{"formula": "CaO2", "sg": "Pa-3", "xc": "r²SCAN+D3(BJ)", "formation energy [eV per atom]": -2.15, "lab value": "CaO2 (CaC2 type, I4/mmm): formation enthalpy = -157.5 kcal/mol, or -2.277 eV/atom (298 K)"}